Q: What does r2SCAN+rVV10 give for LaNiC2 in #38?
A: The maximum plasma frequency over all directions is 3.78 eV and the largest minus smallest principal plasma frequency is 1.16 eV.

Q: What does r²SCAN give for CaBeAsF in P4/nmm?
A: The density is 3.83 g/cm³, the ΔE vs. competing phases is -14 meV atom⁻¹ and the cohesive energy of the solid is 4.49 eV per atom.

Task: estimate the r²SCAN result for Ca2NBr in #166.
Answer: formation energy -1.64 eV per atom

Q: What does HSE06+D3 give for rock-salt SnSe in #225?
A: The net magnetic moment μ is 0.00 μB/atom.

Measurements on CdSe (P63mc) find a band gap of 1.8 eV (295 K).
Q: What does r2SCAN+rVV10 give for wurtzite CdSe?
A: The calculated bandgap energy is 1.09 eV.

Task: estimate the HSE result for Rb2SnBr2Cl2 in I4/mmm.
Answer: calculated E_g^dir 1.91 eV

Q: What does HSE give for CaAgCl3 in #167?
A: The calculated bandgap energy is 4.96 eV.

Task: estimate the r²SCAN result for La2Lu5Ru2Rh2 in #139.
Answer: formation energy -0.57 eV per atom

Task: estimate the r2SCAN+rVV10 result for Ac2O2(CN2) in P-3m1.
Answer: static relative permittivity 11.4

Q: What does GGA-PBEsol give for LiCaLaN2 in P3m1?
A: The density is 4.58 g/cm³.

Task: estimate the r²SCAN result for MoGeSi in #139.
Answer: formation energy -0.08 eV per atom

Task: estimate the GGA-PBEsol result for Li2RhSb in F-43m.
Answer: fully quasi-harmonic average linear thermal expansivity at room temperature using the PBEsol functional 16.2 ppm/°C and degree of compensation of positive thermal expansion by NTE modes at room temperature, calculated with PBEsol 0.0 %